Simulation summary

We ran r2SCAN on Nb at the Σ9 (221)[1-10] symmetric tilt grain boundary in bcc Mo (substituting on the most compressed Mo site, one solute atom per 0.89 nm²) (remark: this method missed its lab check) and found that its ΔE_seg (bulk Mo substitutional reference, negative = exothermic segregation) is 0.60 eV.